crystal & symmetry & system & theory & remark & result \\
\hline
(111) face of bare iridium & - & ordered monolayer of the alcohol C10H5F17O (R-OH → RO* + ½ H2, R = 1H,1H,2H,2H-perfluorodecyl), 3.14 molecules per nm², 2 per cell & rev-vdW-DF2 & not checked against measurements; a thicker slab probably binds a little more strongly & reaction energy per molecule relative to the uncoated surface and gas-phase molecules (negative = favorable) -0.62 eV; reaction energy per unit area relative to the uncoated surface and gas-phase molecules (negative = favorable) -2.0 eV/nm² \\
aqueous conversion of [Y(C3H3O4)(H2O)7]²⁺ (square antiprismatic, singlet, ligand bound by 1 carboxyl O, protonated at carboxyl O) to [Y(C3H3O4)(H2O)6]²⁺ (capped octahedral, singlet, ligand bound by 1 carboxyl O, protonated at carboxyl O) & - & balanced by liquid water; ligand, in any protonation state: malonate & LC-ωPBE-D3(BJ)/SMD//B3LYP-D4 with no outer waters & not checked against measurements & ΔG°(25 °C) 4.7 kJ mol⁻¹ \\
rutile cell of 16 TiO2 formula units in which 1 Zn and 1 W occupy Ti sites & - & lowest arrangement found, stress-free, space group Fmm2, the ideal rutile cell's axes a ≤ b & PBEsol & not checked against measurements; its symmetry isn't settled; undoped rutile TiO2 comes out much too soft; includes local shifts around the defects & average a-axis polar displacement of titanium atoms 0.000 Å; site-averaged Ti polar displacement δb 0.000 Å; mean Ti polar displacement ⟨uc⟩ 0.013 Å \\
4 Zn atoms clustered on an α-cristobalite SiO2(101) surface having 4.9 single surface hydroxyls (one OH per Si) per nm² & - & unreacted with the surface & HSE06+D3(BJ)//r2SCAN+rVV10 & the same calculation in r2SCAN+rVV10 missed its lab check; the flat form isn't level & flat-lying to heaped or upright conversion energy -0.29 eV \\
an N dangling bond (backed by two Ga and one Al) with added F near the interface of Si3N4 on the polar faces of Al0.25Ga0.75N & - & 1.1 Å into the Al0.25Ga0.75N from interface 2, the N face, (000-1), of Al0.25Ga0.75N against Si3N4 & HSE06 & one site in one model; the site was built around H, so may be tight; a lower structure may be missing; not checked against measurements & energy of reaction for passivation, with the atomic chemical potential fixed by F2 molecules and EF at the centre of the Al0.25Ga0.75N band gap (negative if energy is released) -1.36 eV; passivation reaction energy (negative if exothermic) from HF, releasing 1/2 H2, Fermi level at mid-gap of Al0.25Ga0.75N 1.54 eV \\
antiferrodistortive strontium titanium trioxide & - & Na(Sr)-Na(Sr) pair, charge -1, spin 1/2, about C1 symmetry, nucleus: O with 2 Ti at 1.90 to 1.98 Å and 2 Sr at 2.69 to 2.73 Å, 2.72 Å from the atom with the most spin, mean of 2 alike & r2SCAN on HSE06 geometries & this charge is never the stable one; some of the distortion may be the host's own & Voronoi atomic spin population ρ 0.067 electrons \\
Cu (copper) & Fm-3m, cubic & ordered alloy with Li on 1 of 16 Cu sites, neutral Cu15Li cell of symmetry Im-3m & RPBE & - & mean lattice parameter ⟨a⟩ (host-cell basis) 3.677 Å \\
the transition state of the gas-phase ligand exchange MoO2Cl2 + BBr3 → MoO2BrCl + BBr2Cl & - & singlet path, step 1 of 2 & ωB97X-D3(BJ) & - & Mo–Cl separation for the bond that undergoes scission in the reaction 2.35 Å; Mo–Cl Mayer BO (bond cleaved in the reaction) 0.79; B–Br separation for the bond that undergoes scission in the reaction 1.98 Å; B–Br Mayer BO (bond cleaved in the reaction) 1.03; Mo–Br separation for the bond created by the reaction 2.90 Å; Mo–Br Mayer BO (bond made in the reaction) 0.38 \\